We ran r2SCAN+rVV10 on LiPdBi (P63/mmc) and found that its total magnetic moment per atom is 0.00 Bohr magnetons per atom. When Mg11Ga18S36 (P1) is calculated with DFT-r2SCAN, the total magnetic moment per atom is 0.00 Bohr magnetons per atom. When K2NiF4-type Ca2GeO4 (I4/mmm) is calculated with r2SCAN+rVV10, the total magnetic moment per atom is 0.00 Bohr magnetons per atom. When Y2TeO6 (P212121) is calculated with DFT-HSE06, the total magnetic moment per atom is 0.00 Bohr magnetons per atom. We ran DFT-r2SCAN on NaYMg2S4 (P2/c) and found that its total magnetic moment per atom is 0.00 Bohr magnetons per atom. When MnHfTi4O12 (Cmmm) is calculated with r2SCAN+U, the total magnetic moment per atom is 0.00 Bohr magnetons per atom. We ran r2SCAN+rVV10 on CsTa20Te3Se5 (Cm) and found that its total magnetic moment per atom is 0.00 Bohr magnetons per atom. We ran DFT-r2SCAN on PdGeSb (P21/c) and found that its total magnetic moment per atom is 0.00 Bohr magnetons per atom. When TiRh3Al2 (Immm) is calculated with DFT-r2SCAN, the total magnetic moment per atom is 0.00 Bohr magnetons per atom. When NiCu6Al8 (Pm-3m) is calculated with DFT-r2SCAN, the total magnetic moment per atom is 0.00 Bohr magnetons per atom. We ran r2SCAN+rVV10 on CsMgTeBr (P-42m) and found that its total magnetic moment per atom is 0.00 Bohr magnetons per atom. When Sc3Zr7C9 (P1) is calculated with DFT-r2SCAN, the total magnetic moment per atom is 0.05 Bohr magnetons per atom.